Calculated properties

## ZrZn3 [Pm-3m]
PBEsol results
magnetic moment: 0.00 μB per atom